Calculated properties

At the r2SCAN level, In$_{2}$Hf$_{8}$N$_{9}$ (R$\bar{3}$m) shows a ρ$_{calc}$ of 11.79 g/cm^3, an energy relative to competing phases of 60 meV atom⁻¹, a cohesive energy per atom of 6.85 eV/atom and a total DOS at the Fermi energy of 0.25 per eV per atom.